Calculations on Nb2V3Mo (space group R-3m) (-1% biaxial strain in the (0001) plane) with DFT-HSE06 yield an energy difference ΔE with respect to the unstrained lattice of 3.176 meV atom⁻¹ and a ⟨σ∥⟩ (tension positive) of -3.258 GPa.

With PET-MAD-S 1.6+D3(BJ) (machine-learned potential), we obtain for Mg14Si5O24 (space group Pbam) (+1% biaxial strain in the (001) plane) an energy difference ΔE with respect to the unstrained lattice of 2.069 meV atom⁻¹ and a ⟨σ∥⟩ (tension positive) of 3.394 GPa.

With PET-OMat-S+D3(BJ) (machine-learned potential), we obtain for C5FeO5 (space group C2/c) (+2% biaxial strain in the (001) plane) an energy difference ΔE with respect to the unstrained lattice of 0.557 meV atom⁻¹ and a ⟨σ∥⟩ (tension positive) of 0.263 GPa.

With PET-OMat-S (machine-learned potential), we obtain for TaMoRh8 (space group Cmmm) (-1% biaxial strain in the (001) plane) an energy difference ΔE with respect to the unstrained lattice of 3.069 meV atom⁻¹ and a ⟨σ∥⟩ (tension positive) of -3.425 GPa.

Calculations on hexagonal La2O2S (space group P-3m1) (+3% biaxial strain in the (0001) plane) with DFT (LDA) yield an energy difference ΔE with respect to the unstrained lattice of 20.21 meV atom⁻¹ and a ⟨σ∥⟩ (tension positive) of 5.385 GPa.

Calculations on hexagonal intermetallic Ti₃Pd₂PtIn₃ (space group P6̄2m) (uniaxial [0001] strain of +3.6%, laterally clamped) with DFT-r2SCAN (remark: doubtful) yield an energy difference ΔE with respect to the unstrained lattice of 11.04 meV atom⁻¹.

Calculations on chalcopyrite CdSnAs2 (space group I-42d) (+1.5% biaxial strain in the (001) plane) with DFT-HSE06 yield an energy difference ΔE with respect to the unstrained lattice of 2.883 meV atom⁻¹ and a ⟨σ∥⟩ (tension positive) of 1.091 GPa.

With DFT-PBEsol, we obtain for WTeO6 (space group Cmmm) (+0.8% biaxial strain in the (100) plane) an energy difference ΔE with respect to the unstrained lattice of 2.481 meV atom⁻¹ and a ⟨σ∥⟩ (tension positive) of 3.602 GPa.

Calculations on rock salt CdS (space group Fm3̄m) ((110) in-plane biaxial strain of -4.5%) with DFT-r2SCAN yield an energy difference ΔE with respect to the unstrained lattice of 40.27 meV atom⁻¹ and a ⟨σ∥⟩ (tension positive) of -7.096 GPa.

Calculations on ScGaAlN3 (space group P3m1) (+3.6% shear strain between [0001] and [11-20]) with MACE-MPA-0+D3(BJ) (machine-learned potential) yield an energy difference ΔE with respect to the unstrained lattice of 4.183 meV atom⁻¹ and a τ_shear of 3.836 GPa.

With PET-MAD-S 1.6 (machine-learned potential), we obtain for rhombohedral Ga (space group R3̄m) (ε_biax = -2.25% in the (0001) plane, all other strains zero) an energy difference ΔE with respect to the unstrained lattice of 8.600 meV atom⁻¹ and a ⟨σ∥⟩ (tension positive) of -3.038 GPa.

Calculations on tetragonal intermetallic Ti₃AuIn₂ (space group P4/mmm) ((001) in-plane biaxial strain of +1.5%) with PET-OMat-S (machine-learned potential) yield an energy difference ΔE with respect to the unstrained lattice of 3.440 meV atom⁻¹ and a ⟨σ∥⟩ (tension positive) of 1.795 GPa.

With DFT-PBEsol, we obtain for Zr2Co2Li (space group Immm) (-3% uniaxial strain along [010]) an energy difference ΔE with respect to the unstrained lattice of 6.773 meV atom⁻¹ and a uniaxial normal stress (compression negative) of -4.482 GPa.

Calculations on rhombohedral intermetallic Mn₃Fe₂Co₂ (space group R3m) ((0001) in-plane biaxial strain of +1%) with SevenNet-0 (machine-learned potential) yield an energy difference ΔE with respect to the unstrained lattice of 2.834 meV atom⁻¹ and a ⟨σ∥⟩ (tension positive) of 4.053 GPa.

With r2SCAN+D3(BJ), we obtain for 4H-GaSe (uniaxially strained by -1.2% along [11̄00]) an energy difference ΔE with respect to the unstrained lattice of 1.146 meV atom⁻¹ and a uniaxial normal stress (compression negative) of -1.164 GPa.

With MACE-MPA-0 (machine-learned potential), we obtain for Ti5Al11 (space group P4mm) (+1.2% uniaxial strain along [110]) an energy difference ΔE with respect to the unstrained lattice of 1.455 meV atom⁻¹ and a uniaxial normal stress (compression negative) of 2.431 GPa.

With SevenNet-0 (machine-learned potential), we obtain for Co5Ni (space group Cmmm) (+1.6% uniaxial strain along [100]) an energy difference ΔE with respect to the unstrained lattice of 0.905 meV atom⁻¹ and a uniaxial normal stress (compression negative) of 1.655 GPa.

With rVV10, we obtain for trigonal SnPt₂S₃Se₃ (space group P3m1) (ε_biax = -2.4% in the (0001) plane, all other strains zero) an energy difference ΔE with respect to the unstrained lattice of 16.28 meV atom⁻¹ and a ⟨σ∥⟩ (tension positive) of -5.220 GPa.

Calculations on rhombohedral yttrium tungsten sulfide Y₆WS₁₂ (space group R3̄) ((0001) in-plane biaxial strain of -1.6%) with MACE-MPA-0 (machine-learned potential) yield an energy difference ΔE with respect to the unstrained lattice of 3.909 meV atom⁻¹ and a ⟨σ∥⟩ (tension positive) of -1.689 GPa.

Calculations on ThCr2Si2-type BaCu₂S₂ (uniaxially strained by -1.5% along [110]) with PET-MAD-S 1.6 (machine-learned potential) yield an energy difference ΔE with respect to the unstrained lattice of 0.946 meV atom⁻¹ and a uniaxial normal stress (compression negative) of -1.101 GPa.

With PET-OMat-S (machine-learned potential), we obtain for tetragonal intermetallic MgY₂ (space group I4/mmm) ((100) in-plane biaxial strain of +2.25%) an energy difference ΔE with respect to the unstrained lattice of 4.588 meV atom⁻¹ and a ⟨σ∥⟩ (tension positive) of 1.079 GPa.

With MEAM (force field), we obtain for L12 TiPd₃ (space group Pm3̄m) ((111) in-plane biaxial strain of +2.4%) an energy difference ΔE with respect to the unstrained lattice of 13.71 meV atom⁻¹ and a ⟨σ∥⟩ (tension positive) of 5.759 GPa.

With GFN1-xTB (tight binding), we obtain for Cu6Sn (space group R-3m) (+0.75% biaxial strain in the (10-10) plane) an energy difference ΔE with respect to the unstrained lattice of 0.359 meV atom⁻¹ and a ⟨σ∥⟩ (tension positive) of 0.461 GPa.

With rigid-ion Morse (force field), we obtain for trigonal Mg₂SiO₄ (space group P3̄m1) (uniaxially strained by -2.25% along [11̄00]) an energy difference ΔE with respect to the unstrained lattice of 1.978 meV atom⁻¹ and a uniaxial normal stress (compression negative) of -2.734 GPa.